First-principles data

harmonic transition-state theory on rev-vdW-DF2 gives the reaction Ta((CH3)3CN)(N(CH3)2)(NH3)* → Ta((CH3)3CN)(NH3)* + N(CH3)2* on N-terminated ε-TaN(10-11) (remark: this method missed its lab check on barriers) a log10 of the forward rate constant in s⁻¹ (200 °C) of 4.2, a log10 of the forward rate constant in s⁻¹ (300 °C) of 5.9, a log10 of the forward rate constant in s⁻¹ (400 °C) of 7.1 and a log10 of the backward rate constant in s⁻¹ (300 °C, per site at unit coverages) of 6.4.
r2SCAN gives Ru substituting for Al at the coincidence interface of RuAl(110) with Ti-terminated TiN(111) (one antisite atom per 1.64 nm², matched at 13:21 surface cells, rotated by 11.3°, TiN strained by 1.7% and -1.2%) (remark: not checked against measurements; an idealized interface, with no sites tried inside the TiN) a segregation energy from a substitutional site in bulk RuAl (negative if bound) (most stable site) of -0.48 eV.
PBEsol gives wurtzite Al₀.₆₇Sc₀.₃₃N with 8.33% B on the cation sublattice ((0001) film at +3% biaxial strain, one quasi-random Al28Sc16B4N48 cell, single domain) (remark: the same calculation in r2SCAN+rVV10 missed its lab check; functionals disagree widely) a piezoelectric constant d33,f of a clamped film (along its normal) of 34.22 pm/V.
transition-state theory on ωB97M-V//r²SCAN+rVV10 gives the reaction C4H11O3Si* + H* → C4H10 + H2O3Si* at a full inhibitor layer of butyltrihydroxysilane (bound by Si(nBu)(OH)3 + NH2* → SiC4H11O3* + NH3; 3.4 per nm²) on non-crystalline Si₃N₄ with 4.3 surface NH₂ and 4.3 surface NH per square nanometer (1.16 nm² cell) (remark: r2SCAN+rVV10 missed its lab check on layers' densities and losses; its edge-sharing tetrahedra may be unusually reactive; one patch of a glass that a learned potential made; the slab has a lower form) a Arrhenius activation energy of the forward reaction (250 °C) of 3.10 eV, a log10 of the rate constant of the forward reaction in s⁻¹ (250 °C) of -17.5 and a log10 of the reverse rate constant in s⁻¹ (250 °C) of -21.8.
ωB97X-D3(BJ) predicts that the gas-phase addition MoO2F2 + H2O → MoO(OH)2F2 has a reaction entropy at 298 K and 1 bar of -137.7 J/(mol K) and a zero-point contribution to the reaction enthalpy of 7.3 kJ/mol.
r²SCAN+rVV10 predicts that one H2O molecule in amorphous SiO₂ network (at one cell's lowest site, centred 1.93 Å from the nearest atom of the undisturbed glass, closest contact H to O 1.65 Å, at rest) (remark: a learned potential made the glass) has a harmonic wavenumber of the guest with the glass held still (7th highest mode) of 470 cm-1, a harmonic wavenumber of the guest with the glass held still (8th highest mode) of 310 cm-1 and a harmonic wavenumber of the guest with the glass held still (9th highest mode) of 220 cm-1.
a collision-limit estimate on ωB97M(2)//PBE0-D3(BJ) with Lindemann falloff gives the gas-phase reaction SiBr3CH3 → SiBr2CH3 + Br (remark: not checked against measurements) a log10 of an upper bound on the rate constant in s⁻¹ (300 °C, in 100 Pa of N2) of -17.9.
r²SCAN + a Boltzmann size-effect model predicts that Li₂PtGa (#216) (averaged over orientations, single crystal with fully diffuse surfaces) (remark: not checked against measurements; its bulk resistivity comes from a calculation that missed its lab check) has a square-wire resistivity at 295 K (5 nm wide) of 25.2 μΩ cm, a square-wire resistivity at 295 K (10 nm wide) of 16.8 μΩ cm, a square-wire resistivity at 295 K (20 nm wide) of 12.5 μΩ cm and a square-wire resistivity at 295 K (50 nm wide) of 10.0 μΩ cm.